Ta(110) whose terrace holds 0.8 Br atoms per nm², etch step *Ta + *Br → TaBr(g) (the Ta is an adatom, and takes Br from the terrace), 1.23 nm² surface cell by RPBE//r²SCAN+rVV10 (remark: not checked against measurements; the open-shell product is less sure) → energy change of reaction through to fully separated products 6.07 eV
amorphous In-Ga oxide (In:Ga = 1:1), O atom (bonded to 2 In and 1 Ga; to 3 In and 1 Ga without the defect; 2.88 Å from the defect) at an O vacancy holding one H (charge -1; as H on metal; the missing O was bonded to 1 In and 2 Ga; nearest metals Ga at 1.7 Å, In at 2.0 Å, Ga at 3.0 Å, Ga at 3.5 Å and Ga at 3.5 Å) by HSE06 on r²SCAN geometries (remark: such values missed their lab check; a learned potential made the glass; it may ionize in a larger cell; metals trap two of the electrons, and in HSE06 such forms are almost never as stable as charge +1; includes a lasting rearrangement of the glass) → C_Q(¹⁷O) 3.05 MHz
monoclinic ZrO2 (P21/c), Ge on Zr's site next to interstitial F, charge 0, spin 1/2, about C1 symmetry, nucleus: F with 3 Zr at 2.15 to 2.64 Å and 3 O at 2.40 to 2.46 Å, part of the defect, 2.4 Å from the atom with the most spin by HSE06 (remark: a lower, rearranged state exists; in a test radical the isotropic part was over 25% off the all-electron value) → ¹⁹F hyperfine A-tensor eigenvalue with the smallest absolute value -1.95 MHz, ¹⁹F hyperfine A-tensor eigenvalue with the second-largest absolute value -6.29 MHz, principal value of A(¹⁹F) with the largest magnitude -12.3 MHz, core-polarization contribution to the isotropic ¹⁹F hyperfine constant -0.81 MHz
BiSbTe3 (P2/m), P on Sb's site, an ordered alloy by r²SCAN+rVV10 with HSE06 band edges (remark: a further charge may be stable; this method missed its lab check) → stable dopant charge state q (the only one) 0.00 e
a single Pt adatom on Si(111), with one F on each top Si atom by r²SCAN+rVV10 (remark: this method missed its lab check on barriers; the adatom is metastable, as it's lower once it enters or rearranges the surface; a lower route may have been missed; it lies within the top layers, so is no ordinary adatom; the saddle lies beneath the surface; an idealized termination) → lowest hopping diffusion barrier 0.546 eV
hydroxylated monoclinic HfO2(-111), with 2.3 terminal OH and 2.3 bridging OH per nm², reaction O-ZrCl3* + H2O → O-ZrCl2(OH)* + HCl (co-reactant's ligand exchange; following O-H* + ZrCl4 → O-ZrCl3* + HCl; the grafted Zr is bonded to two O and one OH of the surface), 1.31 nm² cell by r²SCAN+rVV10 (remark: not checked against measurements) → E(pre-reaction complex) − E(surface) − E(gas-phase reactant) -1.50 eV, E_rxn (non-interacting reactants to non-interacting products) 0.38 eV, E(separated products) − E(separated reactants) at the best site found -0.01 eV, reaction energy ΔE_r before product desorption, referenced to the separated reactants -0.21 eV, energy change on desorption of the product molecule (adsorbed → gas) 0.60 eV
sapphire (Al₂O₃), C at the O position paired with La at the Al position, charge -1, spin 1/2, about C1 symmetry, nucleus: Al with 5 O at 1.84 to 2.07 Å and 1 C at 1.91 Å, 1.91 Å from the atom with the most spin by DD-PBE0 on HSE06 geometries (remark: the isotropic part lacks core polarization) → ²⁷Al isotropic hyperfine coupling constant -41.1 MHz, ²⁷Al dipolar hyperfine coupling b (A_∥ = a_iso + 2b) 2.48 MHz
amorphous Si2N2O with 1.7 NH2, 3.4 OH and 3.4 NH per nm², etch step (*NH)2(*O)SiF + HF(g) + NH3(g) → (*NH)(*O)SiF2 + *NH2 + NH3(g) (HF breaking the Si-N back bond, with NH3 as the proton's relay), at the Si that starts bonded to F at 1.59, O at 1.64, N at 1.69 and N at 1.71 Å, whose 1.71 Å bond breaks, 1.18 nm² cell by RPBE//r²SCAN+rVV10 (remark: r2SCAN+rVV10 missed its lab check on barriers; a higher saddle may lie on the way; a proton is already shared or passed in the adsorbed state; its edge-sharing tetrahedra may be unusually reactive; one patch of a glass that a learned potential made; one site of one small amorphous model; the surface is metastable, as it has a lower form) → reaction barrier measured from the adsorbed initial state 0.79 eV